Computed values

Compound  Space group  System  Functional  Result
Ta2Ti2Si3Ge  Pm  -  PBE  density of states N(E) averaged over approximately E_F ± 0.2 eV 0.438 states/eV per atom
InSc2BiN4  P4/mmm, tetragonal  +1% biaxial strain in the (001) plane  PET-OMat-S (machine-learned potential)  ΔE vs. the undeformed cell 2.516 meV atom⁻¹; average in-plane stress (tensile positive) 2.951 GPa
Sn3Ag2Au3Pd4  P-3m1, trigonal  +1.2% biaxial strain in the (11-20) plane  r²SCAN  ε_⊥ (normal to the (11-20) plane) -1.453 %
SiCO4  P21, monoclinic  -  r²SCAN  shortest center-to-vertex distance in the C coordination polyhedron 1.366 Å; distance from C to its farthest first-shell neighbor 1.391 Å